Simulation summary

crystal & space group & functional & result \\
\hline
AcAl2 & Imma & r2SCAN & root-mean-square Fermi velocity 4.24 10⁵ m/s; plasma frequency along a 2.82 eV; plasma frequency along b 2.71 eV; plasma frequency along c 3.08 eV \\
Fe$_{4}$Co$_{3}$Pt intermetallic & #166 & r2SCAN & root-mean-square Fermi velocity 4.82 10⁵ m/s; plasma frequency along a 6.36 eV; plasma frequency along b 6.36 eV; plasma frequency along c 6.40 eV \\
LaNi2Si2 & I4/mmm & r2SCAN & root-mean-square Fermi velocity 4.49 10⁵ m/s; plasma frequency along a 4.32 eV; plasma frequency along b 4.32 eV; plasma frequency along c 5.16 eV \\
IrBe intermetallic & #221 & r2SCAN & root-mean-square Fermi velocity 8.57 10⁵ m/s; plasma frequency along a 10.07 eV; plasma frequency along b 10.07 eV; plasma frequency along c 10.07 eV \\
Sc$_{2}$NiAl$_{8}$ intermetallic & #123 & r2SCAN & root-mean-square Fermi velocity 7.21 10⁵ m/s; plasma frequency along a 5.52 eV; plasma frequency along b 5.52 eV; plasma frequency along c 3.03 eV \\
HfNiAl intermetallic & #74 & r2SCAN & root-mean-square Fermi velocity 3.71 10⁵ m/s \\
BaRu$_{2}$Al$_{9}$ intermetallic & #191 & r2SCAN & root-mean-square Fermi velocity 4.99 10⁵ m/s; plasma frequency along a 3.07 eV; plasma frequency along b 3.07 eV; plasma frequency along c 4.56 eV \\
TaMnCo$_{2}$ intermetallic & #225 & r2SCAN & root-mean-square Fermi velocity 4.11 10⁵ m/s; plasma frequency along a 4.14 eV; plasma frequency along b 4.14 eV; plasma frequency along c 4.14 eV \\